Formula & Method & Remark & Result \\
\hline
SiO$_2$(101) (I$\bar{4}$2d) on a NiTiO$_3$(0001) substrate & r²SCAN+rVV10 with HSE06 band edges & - & valence-band edge of SiO$_2$ above that of NiTiO$_3$ -0.68 eV; conduction-band edge of SiO$_2$ above that of NiTiO$_3$ 2.98 eV \\
crystalline Pt3Cu on amorphous Al2O3 with 2 O/nm² between them & r²SCAN with HSE06 band edges & a learned potential made the glass; doubtful & p-type SBH 2.444 eV \\
InAlN (18.75% In)/GaN heterostructure on a (0001) ZnO substrate & HSE06+SOC & - & conduction-band edge of GaN above that of In$_{0.1875}$Al$_{0.8125}$N -0.398 eV; calculated E$_g$(In$_{0.1875}$Al$_{0.8125}$N) 3.665 eV; calculated E$_g$(GaN) 3.036 eV \\
NiAl(110) covered by tetragonal YSi$_2$(001) & r²SCAN+rVV10 & - & interfacial work of separation 2.44 J m-2; shortest interatomic distance across the interface 2.31 Å; work function difference (YSi$_2$ minus NiAl) -0.32 eV \\
Si(001) with an IrSi overlayer, with interfacial F & DFT (r2SCAN) & - & interfacial energy σ 0.62 J m-2 \\
RbHoS$_2$(10$\bar{1}$4) covered by TiN(100) & r²SCAN+rVV10 & this method failed a lab check: work of separation & interfacial work of separation 0.73 J m-2 \\
BP(110) with a Cu overlayer & r²SCAN with HSE06 band edges & this method failed a lab check: a barrier's change between two contacts on one III–V crystal; this method failed a lab check: a barrier's change between two nitrides or other such compounds on Si or Ge & n-type SBH 1.26 eV; p-type SBH 0.68 eV \\
Si(111) with a La$_5$Si$_3$ overlayer, with interfacial As & r²SCAN with HSE06 band edges & this method failed its lab check & n-type SBH 0.40 eV; p-type SBH 0.72 eV \\